Calculated properties

* Y/Nb co-doped tetragonal Hf0.5Zr0.5O2 (P42/nmc) with 12.5% Y and 12.5% Nb on the cation sites, fully relaxed Hf12Zr12Y4Nb4O64 supercell, one special quasi-random structure: LDA (remark: not checked against measurements) direction-averaged optical permittivity 5.43
* La,F-codoped polar orthorhombic HfO2 (Pca2₁) with La on 3.12% of cation sites and F on 1.56% of anion sites, fully relaxed Hf31LaO63F supercell, one special quasi-random structure: PBEsol (remark: not checked against measurements) direction-averaged optical permittivity 5.10
* polar orthorhombic Hf0.5Zr0.5O2 (space group 29) with cation-site Gd at 12.5% and compensating O vacancies on 3.12% of the O sublattice, fully relaxed Hf14Zr14Gd4O62 supercell, one special quasi-random structure: LDA (remark: not checked against measurements) direction-averaged optical permittivity 5.18
* tetragonal (P42/nmc) Hf0.5Zr0.5O2 with Cd on 3.12% of the cation sites and compensating vacancies on 1.56% of the O sites, stress-free, one quasi-random Zr16Hf15CdO63 cell: r2SCAN (remark: not checked against measurements) direction-averaged optical permittivity 4.88